Simulation summary

Crystal; Symmetry; Functional; Electrons per atom (filled shells, La 5d); Band centre from the Fermi level (filled shells, La 5d) [eV]; Electrons per atom (filled shells, La 4f); Band centre from the Fermi level (filled shells, La 4f) [eV]; Electrons per atom (filled shells, Ni 3d); Band centre from the Fermi level (filled shells, Ni 3d) [eV]
La₃Ni₆Zn₂; Im3̄m; DFT-r2SCAN; 2.7; -2.56; 0.2; -1.93; 8.9; -1.87